Within GGA-PBEsol, ZrNbCGe (P-3m1) is found to have an atomic volume of 15 Å^3/atom. Within r²SCAN, NiPt2Co3Si3 (P3m1, #156) is found to have an atomic volume of 13 Å^3/atom.